{"compound": "ruthenium iron phosphide RuFeP4", "space_group": "P2/m", "system": "+1% (001) biaxial strain", "method": "DFT (r2SCAN)", "remark": "doubtful", "hole conductivity effective mass (directional harmonic mean) [m_0]": 0.676}
{"compound": "Pd2GeO6", "space_group": "C2/m", "method": "rev-vdW-DF2", "hole conductivity effective mass (directional harmonic mean) [m_0]": 2.376}
{"compound": "lead cadmium sulfide PbCd4S5", "space_group": "Imm2", "method": "mTASK", "hole conductivity effective mass (directional harmonic mean) [m_0]": 2.058}
{"compound": "indium scandium oxide InSc3O6", "space_group": "Cm", "system": "lattice parameters set to InGa3O6 values", "method": "DFT-PBEsol", "hole conductivity effective mass (directional harmonic mean) [m_0]": 2.392}